When an O atom (bonded to 3 Ga; 3.50 Å from the defect) at interstitial H (charge -1; as a hydroxyl; nearest metals Ga at 2.0 Å, Ga at 2.5 Å, Ga at 2.5 Å, Ga at 3.1 Å and Ga at 3.7 Å) in Ga2O3 (amorphous) is calculated with r²SCAN (remark: not checked against measurements; a learned potential made the glass; metals trap two of the electrons, and in HSE06 such forms are almost never as stable as charge +1; without the cell's charged background, about 0.2 eV higher per unit of positive charge; with the core hole its sign may differ), the O 1s binding energy shift in the initial-state approximation, relative to the O mean in the pristine film is -0.51 eV and the initial-state contribution to the O 1s binding energy shift, referenced to the same atom with no defect present is -0.57 eV.

We ran HSE06 (relaxed in HSE06) on one added water molecule (whole or as two hydroxyls) in amorphous Ga-Zn oxide (Ga:Zn = 1:1) (at a site beside a void where it rests at charge 0 as two hydroxyls, with O bonded to Zn at 1.93 Å, Zn at 2.00 Å, Zn at 2.10 Å, and O bonded to Zn at 1.90 Å) (remark: a learned potential made the glass; not checked against measurements, and a related check on crystals missed; one site in one model) and found that its energy change on splitting the molecule into two hydroxyl groups is -0.05 eV.

When an adlayer of CH3C on Cu(111) (0.9 nm² cell) is calculated with r²SCAN+rVV10//rev-vdW-DF2, the E_form per adsorbate (mean, 1.1 nm⁻², reference states CH4(g), H2(g)) is 2.94 eV, the E_form per adsorbate (mean, 2.2 nm⁻², reference states CH4(g), H2(g)) is 2.91 eV, the E_form per adsorbate (mean, 3.3 nm⁻², reference states CH4(g), H2(g)) is 2.89 eV, the E_form per adsorbate (mean, 4.4 nm⁻², reference states CH4(g), H2(g)) is 2.87 eV, the E_form per adsorbate (mean, 5.5 nm⁻², reference states CH4(g), H2(g)) is 2.94 eV and the E_form per adsorbate (mean, 6.7 nm⁻², reference states CH4(g), H2(g)) is 3.00 eV.

We ran ωB97X-D3(BJ) on gaseous Ta(SiMe3)F4⁻ (doublet, anion of: tetrafluoro(trimethylsilyl)tantalum) and found that its d(Ta–Si) is 2.581 Å, its shortest centre–ligand Ta–F bond distance is 1.947 Å, its longest center-to-ligand Ta–F distance is 1.958 Å, its F-Ta-F bond angle (min.) is 84 deg, its largest F–Ta–F bond angle is 161 deg and its min ∠F-Ta-Si is 87 deg.

We ran r²SCAN on r²SCAN+rVV10 geometries on a free-standing (111) film of 5 cation layers cut from polar orthorhombic (Pca21) Hf0.5Zr0.5O2 (polar axis c, Hf and Zr in alternate planes, with 1 × (F⁻ added on the positive face and H⁺ added on the negative face) per 45 Å² cell) (remark: not checked against measurements; sensitive to the arrangement of H) and found that its vacuum level difference between the polar faces (positive minus negative) is 1.19 eV.

We ran HSE on Ga_Al in alpha-aluminium oxide (charge state q = 0) and found that its on-site force constant of Ga along the softest direction is 18.1 eV/Å², its intermediate principal value of the onsite force-constant tensor Φii of the gallium atom is 23.4 eV/Å² and its on-site force constant of Ga along the stiffest direction is 23.4 eV/Å².

We ran HSE06 on r²SCAN geometries on an O atom (bonded to 3 Ga at 1.88 to 1.96 Å) in non-crystalline Ga-Zn oxide of metal composition Ga:Zn = 5:1 (sample 2, generated by quenching, no defect introduced) (remark: such values missed their lab check; a learned potential made the glass) and found that its ¹⁷O quadrupole coupling constant (C_Q) is 6.29 MHz.

When the formation of HBr* and Zn* from ZnBr* and H* on W(110) is calculated with RPBE//rev-vdW-DF2 (remark: a lower path, on which other bonds change too, may exist; no saddle, and the path may rise further; the top lies below the separated reactants or products), the energy barrier of the proposed pathway from the isolated adsorbed reactants is 1.89 eV.

When one impact of a neutral 4 eV Xe atom on bare Pt(111) (incident at 45° from the normal, on a line that passes 1.61 Å from Pt at the top and 1.20 Å from Pt at the top, slab at 0 K, depths below the host's highest atom, negative above it) is calculated with r²SCAN molecular dynamics (remark: one trajectory, not a mean), the change in potential energy ΔU at t = 1.3 fs is -0.06 eV, the change in potential energy ΔU at t = 27.2 fs is -0.10 eV, the change in potential energy ΔU at t = 53.6 fs is -0.12 eV, the change in potential energy ΔU at t = 80.1 fs is -0.05 eV, the change in potential energy ΔU at t = 107.2 fs is 0.45 eV and the change in potential energy ΔU at t = 130.8 fs is 1.19 eV.

We ran r²SCAN on the cubic stacking inclusion, four layers thick, on (0001) in Be (beryllium) in P63/mmc (both boundaries taken together) (remark: not checked against measurements) and found that its fault energy per unit area is 1145 mJ/m² and its unrelaxed fault energy is 1214 mJ/m².

When the Σ21 (541)[-111] symmetric tilt grain boundary in CsCl-type NiAl is calculated with GGA-PBEsol (remark: not checked against measurements), the specific grain boundary energy is 1.167 J/m².

We ran r²SCAN on an O atom (bonded to 2 Ga and 1 Zn; 2.48 Å from the defect) at interstitial H (charge -1; as a hydroxyl; nearest metals Ga at 2.3 Å, In at 2.4 Å, Ga at 2.4 Å, Ga at 2.6 Å and In at 3.0 Å) in amorphous InGaZnO4 (remark: not checked against measurements; a learned potential made the glass; metals trap two of the electrons, and in HSE06 such forms are almost never as stable as charge +1; includes a lasting rearrangement of the glass; without the cell's charged background, about 0.2 eV higher per unit of positive charge; with the core hole its sign may differ) and found that its O 1s binding energy shift in the initial-state approximation, relative to the O mean in the pristine film is -0.40 eV and its initial-state contribution to the O 1s binding energy shift, referenced to the same atom with no defect present is -0.18 eV.

When vacancy-assisted Ru migration in CoSi2 (cobalt disilicide) in Fm-3m (substitutional on the Co site, paired with V_Co) is calculated with r²SCAN (remark: not checked against measurements), the binding energy of the solute–vacancy pair (positive values mean binding) is 0.18 eV.

When a Zn atom (bonded to 5 O; 3.56 Å from the defect) at an O vacancy (charge +2; the missing O was bonded to 1 In, 2 Ga and 1 Zn; nearest metals Ga at 1.9 Å, Ga at 2.2 Å, Zn at 2.3 Å, In at 2.7 Å and Ga at 3.0 Å) in amorphous In-Ga-Zn-O (In:Ga:Zn = 2:3:1) is calculated with r²SCAN (remark: not checked against measurements; a learned potential made the glass; without the cell's charged background, about 0.2 eV higher per unit of positive charge; with the core hole its sign may differ), the Zn 1s binding energy shift in the initial-state approximation, relative to the Zn mean in the pristine film is 0.46 eV and the initial-state contribution to the Zn 1s binding energy shift, referenced to the same atom with no defect present is -0.13 eV.

We ran r²SCAN+rVV10//rev-vdW-DF2 on Ir(C2H4)2(acac) adsorbed on Ir(211) (acac: acetylacetonate) (remark: the same calculation in rev-vdW-DF2 missed its lab check on binding energies) and found that its ΔG_ads (harmonic approximation, 200 °C, 10 Pa) is -2.39 eV, its ΔG_ads (harmonic approximation, 300 °C, 10 Pa) is -2.06 eV and its ΔG_ads (harmonic approximation, 400 °C, 10 Pa) is -1.73 eV.

We ran RPBE ΔSCF on r²SCAN+rVV10 geometries on a surface Mo atom (bonded to H and 10 Mo, and to C of the adsorbate; level with the adsorbate-free surface's top heavy atom; one of 2 alike) beside the adsorbed product of the step C5H5* → C5H4* + H* (earlier: Cp is adsorbed alone) on adsorbate-free Mo (110) facet (0.89 nm⁻² coverage) (remark: its lab check passed, but had no case like this; the product may have lower forms) and found that its Mo 3d5/2 binding energy (referenced to the Fermi level, calibrated to one measured line) is 227.59 eV and its Mo 3d5/2 CLS relative to the substrate component is -0.30 eV.